Calculated properties

optB88-vdW run on Ru2Cu (R32, no. 155) finished: average volume per atom = 13 Å3/atom
SCAN+rVV10 run on ordered Ba0.25Sr0.25Ca0.5O (Cmmm, no. 65) (remark: doubtful) finished: electron effective mass m* = 0.56 m_e
DFT-LDA run on InAl2AsSb2 (P3m1, no. 156) finished: average volume per atom = 28 Å3/atom
HSE run on CdSn3S4 (P4/mmm), on the lattice of CdSn3Se4 finished: theoretical band gap = 0.2 eV